Calculated properties

2H-phase MoTe2 (P63/mmc) with 6.25% substitution of F for Te (dopant density 1.6×10²¹ cm⁻³), bulk layered host, neutral dopants in periodic supercell geometry, lattice held at undoped r2SCAN+rVV10 values, site sym. 3m, w/o SOC / r2SCAN on r2SCAN+rVV10 geometries (remark: not checked against measurements; another form is close in energy, and other methods may prefer it) / mag. moment/dopant: 0.70 μ_B / on-site magnetic moment of fluorine: 0.00 μ_B / magnetic moment on the ligands of F: 0.64 μ_B
AlN (aluminium nitride), nearest-neighbor Hf_Al–V_N pair, charge 0, spin 1, about Cs symmetry, nucleus: Al with 3 N at 1.89 to 1.92 Å, 2.84 Å from the atom with the most spin / PBEsol on HSE06 geometries / aluminum-27 nuclear quadrupole coupling eQV_zz/h: 6.45 MHz / Voronoi spin population of the atom: 0.214 electrons
interstitial Mo in amorphous Al2SiO5, in charge state +1, EF = (E_VBM + E_CBM)/2, averaged over the most favourable site per cell / r2SCAN+rVV10 on r2SCAN geometries (remark: not checked against measurements; a learned potential made the glass) / solution energy referenced to bulk Mo: 3.27 eV / solution energy relative to a free molybdenum atom: -2.71 eV
V_Si near the SiO2/4H-SiC(1-100) interface, 0.2 Å into 4H-SiC from interface 2, site bonded to 3 C + 1 O / HSE06 (remark: one site in one model; the defect moves or rebonds away from this site; this method missed its lab check; includes rebonding) / configuration coordinate displacement ΔQ for the 0/-2 transition: 13.7 amu^½ Å